Simulation summary

HfZrO4 (P-4m2), +1.2% biaxial strain in the (001) plane by r²SCAN → E_strain 5.441 meV/atom, mean in-plane normal stress in the tension-positive convention 6.997 GPa
AuAgPt₆ (P4/mmm, No. 123), (001) biaxial strain, ε = -1.5% by PBEsol (remark: doubtful) → E_strain 5.552 meV/atom
LiLuNiPb (F-43m), +1.5% biaxial strain in the (001) plane, other dimensions held by MS2 → E_strain 4.056 meV/atom, mean in-plane normal stress in the tension-positive convention 2.924 GPa
Sn₂HfSe₆ (R3̄, No. 148), (0001) biaxial strain, ε = +1% by r2SCAN+D3(BJ) → E_strain 1.980 meV/atom, mean in-plane normal stress in the tension-positive convention 1.215 GPa
In2AgAu3Sn3 (P3m1), +4.5% shear strain between [11-20] and [0001] by PBEsol → E_strain 1.691 meV/atom, shear stress σs 0.635 GPa
HfTe₅ (Cmcm, No. 63), under uniaxial strain of -1.5% in the [001] direction by r2SCAN+D3(BJ) → E_strain 1.348 meV/atom, σ_uniaxial (tensile > 0) -0.945 GPa
Ti₈C₂N₃ (C2/m, No. 12), (001) biaxial strain, ε = -0.75% by PET-OMat-S (machine-learned potential) → E_strain 1.670 meV/atom, mean in-plane normal stress in the tension-positive convention -2.978 GPa
TlLi₂AsS₄ (I4̄2m, No. 121), (100) biaxial strain, ε = +1% by PET-OMat-S (machine-learned potential) → E_strain 0.535 meV/atom, mean in-plane normal stress in the tension-positive convention 0.354 GPa
LiNaB₂C₂ (P6̄m2, No. 187), under uniaxial strain of +2% in the [0001] direction by CHGNet 0.3.0 (machine-learned potential) → E_strain 1.124 meV/atom, σ_uniaxial (tensile > 0) 2.324 GPa
Fe4TiSi3 (P4/mmm), -1% biaxial strain in the (001) plane by r²SCAN → E_strain 4.068 meV/atom, mean in-plane normal stress in the tension-positive convention -5.860 GPa
Ag3LaGa2O6 (C2/m), +2% uniaxial strain along [100], other dimensions held by PET-OMat-S (machine-learned potential) → E_strain 2.811 meV/atom, σ_uniaxial (tensile > 0) 3.032 GPa
L12 SnPd₃ (Pm3̄m, No. 221), (001) biaxial strain, ε = -2% by vdW-DF-C09 → E_strain 8.893 meV/atom, mean in-plane normal stress in the tension-positive convention -4.705 GPa
open-framework Si (Si24), +2.25% shear deformation between [010] and [100] by PBEsol → E_strain 1.592 meV/atom, shear stress σs 1.048 GPa
Ga₂AlCu₄BS₈ (C2, No. 5), (001) plane strained biaxially by -1.5%, remaining dimensions unchanged by r²SCAN (remark: doubtful: two programs disagree under PBEsol) → E_strain 5.822 meV/atom
Zr5NiZn4 (P4/mmm), +0.8% biaxial strain in the (001) plane by MACE-MPA-0 (machine-learned potential) → E_strain 0.719 meV/atom, mean in-plane normal stress in the tension-positive convention 0.804 GPa
cubic antiperovskite SnBa₃O, (001) biaxial strain, ε = -3% by WC → E_strain 18.28 meV/atom, mean in-plane normal stress in the tension-positive convention -3.326 GPa
BaLa2Nb2O9 (I4/mmm), +1% uniaxial strain along [100] by PET-MAD-S 1.6+D3(BJ) (machine-learned potential) → E_strain 0.985 meV/atom, σ_uniaxial (tensile > 0) 2.269 GPa
AgPS (Pnma, No. 62), +3% shear deformation between [010] and [100] by r²SCAN → E_strain 0.284 meV/atom, shear stress σs 0.154 GPa
Ga₆PAs₅ (Cm, No. 8), (010) biaxial strain, ε = -2% by r²SCAN → E_strain 9.893 meV/atom, mean in-plane normal stress in the tension-positive convention -3.532 GPa
NbLuSe₄ (C2/c, No. 15), (001) plane strained biaxially by +1%, remaining dimensions unchanged by r²SCAN → E_strain 1.671 meV/atom, mean in-plane normal stress in the tension-positive convention 1.282 GPa
Be₄Cd₂Se₃Te₃ (P3m1, No. 156), (0001) biaxial strain, ε = +2.4% by PBEsol → E_strain 8.224 meV/atom, mean in-plane normal stress in the tension-positive convention 2.382 GPa
Y2Co6Al3B (P-6m2), -1% uniaxial strain along [0001] by MACE-MPA-0 (machine-learned potential) → E_strain 0.682 meV/atom, σ_uniaxial (tensile > 0) -1.560 GPa
Tl₂PtF₆ (P3̄m1, No. 164), [11̄00] axis strained by +3%, remaining dimensions unchanged by PET-OMat-S (machine-learned potential) → E_strain 1.595 meV/atom, σ_uniaxial (tensile > 0) 0.910 GPa
CuSrBaP₂ (Cmc2₁, No. 36), (001) biaxial strain, ε = +1% by PET-OMAD-S (machine-learned potential) → E_strain 1.631 meV/atom, mean in-plane normal stress in the tension-positive convention 0.728 GPa